[PBEsol on r2SCAN geometries] amorphous ZrO2 layer between (001)-oriented TiN electrodes with an additional 5.2 oxygen atoms per square nanometre, F on O's site (1.9 Å into the amorphous ZrO2 from the electrode's outer plane; nearest its centre are F at 0.0 Å, Ti at 2.1 Å and Zr at 2.2 Å) in a stack (remark: atoms' shifts narrowly missed their lab check; one small model of the interface): defect-induced N 1s XPS binding energy shift in the initial-state approximation, averaged over 2 atoms located 2.9 Å from the center of the defect = 0.07 eV, defect-induced initial-state O 1s core-level shift for one atom 2.9 Å from the defect center = 0.06 eV, defect-induced initial-state O 1s core-level shift for one atom 3.0 Å from the defect center = 0.04 eV, defect-induced N 1s XPS binding energy shift in the initial-state approximation, averaged over 2 atoms located 3.0 Å from the center of the defect = 0.07 eV, defect-induced initial-state O 1s core-level shift for one atom 3.2 Å from the defect center = 0.04 eV, defect-induced initial-state Ti 2p core-level shift for one atom 3.4 Å from the defect center = 0.06 eV